First-principles data

BiTeF (space group No. 186) ((0001) plane strained biaxially by -1%) was studied in AM05 (remark: without LO-TO splitting), where its top zone-centre optical mode equals 217 cm⁻¹.
Hf2Rh (space group No. 164) was studied in SevenNet-l3i5 (machine-learned potential) (remark: without LO-TO splitting), where its top zone-centre optical mode equals 140 cm⁻¹.